Computed values

| Formula | Symmetry | System | Theory | Density of states within about 0.2 eV of the Fermi level [states/eV per atom] |
|---|---|---|---|---|
| orthorhombic CaZn2Sb2(010) surface | Amm2 | 12.9 Å slab | LDA | 0.090 |
| tetragonal Y5PtAu4(101) surface | P4/mmm | 6.9 Å slab | r2SCAN | 0.629 |
| Sc3Cu2 | P4/mmm | (110) surface, 9.1 Å film | r2SCAN | 1.092 |
| orthorhombic AgSn2Se3 | Immm | - | LDA | 0.358 |